With EAM (force field), we obtain for FeCoPtNi (space group Pmmm, No. 47) (+1% biaxial (001) strain at constant perpendicular cell length) a ΔE vs. the undeformed cell of 2.721 meV atom⁻¹ and a ⟨σ∥⟩ (tension positive) of 3.633 GPa.
Calculations on SiH4 (silane) (space group I-43m, No. 217) (-2.4% biaxial (111) strain at constant perpendicular cell length) with optPBE-vdW (remark: doubtful) yield an effective mass of electrons of 0.90 m_0.
With SevenNet-l3i5 (machine-learned potential), we obtain for UPb (space group Pm-3m, No. 221) (remark: without LO-TO splitting) a top zone-centre optical mode of 94 cm^-1.
Calculations on CaO2 (space group Pa-3) with DFT (r2SCAN) yield a directional harmonic mean hole mass ⟨1/mh*⟩⁻¹ of 1.968 m_0.
With TASK, we obtain for PbGe2Si5 (space group Pmm2, No. 25) (under 4 GPa pressure) (remark: doubtful: so small a gap may close between the k-points) an onset of the high-absorption region (α ≥ 10/μm) of 2.383 eV, a power reflection coefficient at 589 nm of 37.04 %, an optical constant n at 589 nm of 4.093, an imaginary part of the refractive index at 589 nm of 0.254, an optical constant n at 193 nm of 1.378 and an imaginary part of the refractive index at 193 nm of 2.888.
With MACE-MPA-0 (machine-learned potential), we obtain for Cd2SiO4 (cadmium orthosilicate) (space group I4/mmm, No. 139) (keeping the Ca2SiO4 lattice) a G_VRH of 68.50 GPa, a Young's modulus (Voigt–Reuss–Hill average) of 180.0 GPa, a C11 of 216.9 GPa, a C12 of 115.4 GPa, a C13 of 136.6 GPa and a C33 of 253.4 GPa.
Calculations on CrCu5 (space group C2/m) with DFT (r2SCAN) yield an E_form of 0.11 eV atom⁻¹.
With DFT (r2SCAN), we obtain for Sc2Rh4ZnAl (space group R-3m, No. 166) (keeping the Sc2Rh4ZnSn lattice) an average nearest-neighbor distance of 2.696 angstrom and a mean distance d_avg of the 8 nearest atoms from the Al site of 2.699 angstrom.
With SOGGA, we obtain for Pd12AuSn3 (space group P4/mmm, No. 123) (uniaxial [001] strain of -2%) an atomic volume of 15.3 Å³/atom.
With DFT (r2SCAN), we obtain for CaAlNO (space group Pca2_1, No. 29) an E_form of -2.34 eV atom⁻¹.
Calculations on AlB4As5 (space group Imm2) with DFT (r2SCAN) (remark: doubtful) yield an effective mass of electrons of 0.31 m_0.
Calculations on TeS (space group P1, No. 1) (under 1.5 GPa pressure) with DFT (r2SCAN) (remark: doubtful: it relaxed to a cell whose proportions differ from the given one's by over 8%) yield a calculated minimum vertical band gap of 1.273 eV.
With DFT-LDA, we obtain for SnTiH6 (space group Fm-3m) an average DOS within approximately ±0.2 eV of the Fermi level of 0.900 states/eV per atom, a spin polarization near EF of 80.21 %, a G_VRH of 14.30 GPa, a Young's modulus (Voigt–Reuss–Hill average) of 38.31 GPa, a C11 of 125.1 GPa and a C12 of -2.74 GPa.
With DFT (PBEsol), we obtain for NbAg3 (space group P4/nmm, No. 129) (uniaxial [001] strain of -1.5%) a power reflection coefficient at 589 nm of 67.58 %, an optical constant n at 589 nm of 2.129, an imaginary part of the refractive index at 589 nm of 4.059, an optical constant n at 193 nm of 0.967 and an imaginary part of the refractive index at 193 nm of 1.794.
With evGW0@r2SCAN, we obtain for ScB2N3 (space group P6_3/m, No. 176) (keeping the AlB2N3 lattice) a calculated electronic band gap of 3.20 eV.
With hybrid DFT (HSE06), we obtain for GeN (space group Pnnm) (remark: doubtful: the cell may not be fully relaxed) a calculated electronic band gap of 2.00 eV.
Calculations on Zr2InN MAX phase ((0001) in-plane biaxial strain of -0.8%) with hybrid DFT (HSE06) yield an atomic volume of 17.1 Å³/atom.
Calculations on Pt7Co (space group Fm-3m, No. 225) with PET-OMat-S (machine-learned potential) yield an atomic volume of 15.2 Å³/atom.
With DFT (r2SCAN), we obtain for VZn2 (space group C2/m, No. 12) (keeping the VAu2 lattice) a magnetic moment of 1.06 μB/atom.
In the lab, InGaZnO4 (amorphous) shows an electron mass of 0.34 m_e. With mBJ, we obtain for InGaZnO4 (IGZO) (space group R3m, No. 160) an effective mass of electrons of 0.33 m_0.
With vdW-DF-cx, we obtain for PbLaFeSnO6 (space group Pc, No. 7) (remark: not the ground state) a maximum local spin moment of 3.986 Bohr magnetons.
Calculations on V2Al5Fe (space group Cmmm, No. 65) with DFT (PBEsol) yield a magnetic moment of 0.55 μB/atom.
With DFT (r2SCAN), we obtain for ScRhSnAl4 (space group P4/mmm, No. 123) (keeping the ScRhGaAl4 lattice) a C33 of 246.9 GPa, a C44 of 54.75 GPa, a VRH Poisson's ratio of 0.291, a polycrystalline P-wave velocity of 6.502 km/s, a polycrystalline transverse sound velocity of 3.532 km/s and a Debye temperature ΘD from the average sound velocity of 458.5 K.
Calculations on WMo3SSe7 (space group P3m1, No. 156) with DFT-LDA yield a calculated electronic band gap of 0.57 eV.